Computed values

| formula | space group | measured | method | calculated band gap [eV] |
|---|---|---|---|---|
| 3C-AlN | - | band gap = 5.4 eV (zincblende, 0 K) | hybrid DFT (HSE06) | 4.55 |
| SnPt6Sc | P4/mmm, tetragonal | - | DFT (r2SCAN) | 0.00 |
| WO3 | P4/nmm, tetragonal | WO3 (phase not stated): band gap = 2.6 eV (direct) | r2SCANh | 1.64 |
| TlCd | P4/nmm, tetragonal | - | r2SCAN+rVV10 | 0.00 |